Computed values

We ran r²SCAN+rVV10 on the reaction Ru(tmm)(CO)3 → Ru(tmm)(CO)2* + CO (Ru(tmm)(CO)3 = tricarbonyl(trimethylenemethane)ruthenium) at a full inhibitor layer of (dimethylamino)trimethylsilane (bound by SiMe3(NMe2) → SiMe3(NMe2)*; 0.9 per nm²) on amorphous Al2O3 with 7.2 F per nm² (1.11 nm² cell) (remark: one patch of a glass that a learned potential made; the slab has a lower form) and found that its reacting Ru-F distance at the transition state is 2.59 Å and its reacting Ru-C distance at the transition state is 2.99 Å.